| Compound | Symmetry | Functional | Single-crystal elastic constant C33 [GPa] | Single-crystal elastic constant C44 [GPa] | VRH Poisson's ratio | Longitudinal wave velocity of the polycrystalline aggregate [km/s] | Transverse sound velocity v_t of the polycrystalline aggregate [km/s] | Elastic Debye temperature θ_D [K] |
|---|---|---|---|---|---|---|---|---|
| TaTi2N3 | P63mc | DFT-PBEsol | 351.8 | 24.84 | 0.411 | 6.256 | 2.434 | 357.3 |